We ran HSE06 on monoclinic (P21/c) ZrO2 with Sc on 12.5% of the cation sites and compensating vacancies on 3.12% of the O sites (stress-free, one quasi-random Zr28Sc4O62 cell) (remark: not checked against measurements) and found that its calculated VBM–CBM gap (counting any defect levels) is 5.0 eV.
We ran LAK on r2SCAN geometries on an O atom (bonded to 1 Ga and 3 Zn; 3.20 Å from the defect) at an O vacancy holding one H (charge -1; as H on metal; the missing O was bonded to 3 In and 1 Zn; nearest metals Zn at 1.5 Å, Zn at 1.7 Å, Zn at 1.8 Å, Zn at 2.4 Å and Zn at 3.2 Å) in a-InGaZnO$_{4}$ (remark: such values missed their lab check; a learned potential made the glass; metals trap two of the electrons, and in HSE06 such forms are almost never as stable as charge +1; includes a lasting rearrangement of the glass) and found that its ¹⁷O quadrupole coupling constant (C_Q) is 1.51 MHz.
When one Ta atom on free-standing monolayer 1H-MoS2 with one S vacancy in the upper face is calculated with HSE06+rVV10 on r2SCAN+rVV10 geometries (remark: the same calculation in r2SCAN+rVV10 missed its lab check; a lower state that displaces an atom of the sheet isn't counted), the −ΔE$_{ads}$ at the most stable site, relative to the free atom is 6.46 eV and the energy of the most strongly bound site measured from the adatom state on the pristine sheet is -3.54 eV.
We ran DD-PBE0 on HSE06 geometries on the H-Zr pair (H$_{\mathrm{i}}$–Zr$_{\mathrm{Si}}$) in α-quartz SiO$_{2}$ (charge 0, spin 1/2, about C1 symmetry, nucleus: O with 1 H at 0.98 Å, 1 Si at 1.67 Å and 1 Zr at 2.19 Å, 2.19 Å from the atom with the most spin) (remark: this charge is never the stable one) and found that its a$_{iso}$(¹⁷O) is -72.6 MHz, its ¹⁷O axial hyperfine parameter b with A∥ = a + 2b is -2.01 MHz, its nuclear quadrupole coupling constant of ¹⁷O is -7.04 MHz and its net unpaired spin inside the atomic Voronoi polyhedron is 0.068 electrons.
When an In atom (bonded to 6 O; 3.01 Å from the defect) at interstitial H (charge -1; as H on metal; nearest metals Ga at 1.7 Å, Zn at 1.7 Å, In at 3.0 Å, Ga at 3.0 Å and In at 3.2 Å) in a-In–Ga–Zn–O with cation ratio In:Ga:Zn = 2:2:1 is calculated with HSE06 on r2SCAN geometries (remark: such values missed their lab check, which had only other elements; a learned potential made the glass; usually not the lowest form at this charge; includes a lasting rearrangement of the glass), the ¹¹⁵In quadrupole coupling C_Q (eQV_zz/h) is -221 MHz.
We ran rev-vdW-DF2//r2SCAN+rVV10 on the reaction [C6H5N]H* + Mo(NMe2)4 → [C6H5N]Mo(NMe2)3* + HNMe2 (Mo(NMe2)4 = tetrakis(dimethylamido)molybdenum) at a full inhibitor layer of aniline (bound by aniline → C6H6N* + ½ H2; 2.6 per nm²), less one molecule per cell, on clean Mo(110) (supercell area of 1.54 nm²) (remark: not checked against measurements; an unconfirmed saddle; its electronic state is in doubt) and found that its energy barrier with respect to the adsorbed state is 0.31 eV.
We ran DD-RSH-CAM on an interstitial P atom (P$_{\mathrm{i}}$) in cristobalite-like GeSe$_{2}$ (I$\bar{4}$2d) and found that its nearest-neighbor P-Se distance (charge state +1) is 2.20 Å, its nearest-neighbor P-Se distance (charge state 0) is 2.16 Å and its nearest-neighbor P-Se distance (charge state -1) is 2.21 Å.
When the vacancy-Ge pair (V$_{\mathrm{N}}$–Ge$_{\mathrm{Si}}$) in beta-Si$_{3}$N$_{4}$ (P6$_{3}$/m) (N site surrounded by 3 Si atoms averaging 1.73 Å away, m$_{tot}$(q = +3) = 0 μB, m$_{tot}$(q = +2) = 1 μB) is calculated with DD-r2SCAN (remark: one charge is never the lowest (negative U); such values missed their lab check), the E$_{em}$ for electron capture at q = +3 (vertical, if radiative) is 3.61 eV and the vertical hole photoionization energy of the defect in charge state +3 is 3.34 eV.
We ran optB88-vdW//r2SCAN+rVV10 on the reaction Ru(tmm)(CO)3 → Ru(tmm)(CO)2* + CO* (Ru(tmm)(CO)3 = tricarbonyl(trimethylenemethane)ruthenium) at a full inhibitor layer of methanethiol (bound by MeSH → CH3S* + ½ H2; 6.3 per nm²), less one molecule per cell, on clean Ru(0001) (supercell area of 1.57 nm²) (remark: not checked against measurements; a spectator ligand has slipped on or left its metal; the inhibitors move aside, over an unknown barrier) and found that its energy of the adsorbed products relative to the separated reactants is -1.22 eV.
We ran r2SCAN+rVV10 + SOC on free-standing monolayer GaS (remark: such values missed their lab check) and found that its absolute valence band edge energy on the vacuum scale is -6.49 eV.
When acetylacetone (enol) adsorbed on TiN(111), with a full layer of O in the places of the next N, and H on one O in three (non-dissociative adsorption, θ = 1.08 nm⁻²) is calculated with r2SCAN+rVV10 (remark: an idealized termination), the net charge of the adsorbed species by Bader partitioning is 0.03 e and the change in work function on adsorption (ΔΦ) is -0.43 eV.
We ran PBE0-D3(BJ)/SMD//B3LYP-D4 on the breaking of the Ge-O bond in a cluster model of GeO$_{2}$, Ge(OH)$_{2}$F-OGe(OH)$_{3}$, on reaction with HF in the aqueous phase (3 additional explicit H₂O, etchant at 1 mol L⁻¹, alternative pathway (associative) rather than the lowest found) (remark: this method missed its lab check) and found that its maximum Gibbs energy rise from the reactants or any minimum to a later transition state at 25 °C is 25.9 kJ/mol.
We ran transition-state theory with Eckart tunneling on ωB97M-V//ωB97X-D3(BJ) on the gas-phase silylation Mo(CH2CHCH2)Cp(CO)2 + Si2H6 → Mo(SiH3)Cp(CO)2 + SiH3CH2CHCH2 (remark: not checked against measurements) and found that its base-10 logarithm of the limiting high-pressure rate constant k$_{∞}$ in cm³ molecule⁻¹ s⁻¹ at 100 °C is -41.8, its base-10 logarithm of the limiting high-pressure rate constant k$_{∞}$ in cm³ molecule⁻¹ s⁻¹ at 200 °C is -36.3, its base-10 logarithm of the limiting high-pressure rate constant k$_{∞}$ in cm³ molecule⁻¹ s⁻¹ at 300 °C is -32.6 and its base-10 logarithm of the limiting high-pressure rate constant k$_{∞}$ in cm³ molecule⁻¹ s⁻¹ at 400 °C is -30.0.
When slip by 1/3[1-100] on (0001) in Sc (P63/mmc) is calculated with r2SCAN, the magnitude of the slip displacement vector is 1.922 Å.
We ran r2SCAN+rVV10 on the reaction Zr-O + H2O → Zr-OH + H-O of one molecule with one Zr-O bond in Zr$_{2}$Al$_{2}$O$_{7}$ (amorphous) (at a representative 2.28 Å Zr–O bond, with the attacked Zr coordinated by 8 O, and the leaving O by 2 Al and 2 Zr at 99°, 102° and 135° to that bond) (remark: barely checked against measurements; a learned potential made the glass; other bonds change too; probably about 0.2 eV too low, to judge by coupled cluster on molecules; the search is unsure in glasses with a metal; the highest of 2 saddles; the attacked bond doesn't fully break; a higher saddle may lie on the way) and found that its saddle-point energy (isolated molecule + pristine glass taken as zero) is 2.08 eV and its ΔE‡ relative to the molecule's lowest minimum beside the bond is 0.27 eV.
We ran r2SCAN+rVV10 on a free-standing (-111) film of 5 cation layers cut from monoclinic (P21/c) ZrO2 (with 1 HCl taken up on each face per 44 Å² cell) (remark: not checked against measurements) and found that its layer-averaged cation Bader charge (cation layer 1 from the surface, mean of top and bottom) is 2.66 e, its layer-averaged cation Bader charge (cation layer 2 from the surface, mean of top and bottom) is 2.68 e and its layer-averaged cation Bader charge (cation layer 3 from the surface, mean of top and bottom) is 2.67 e.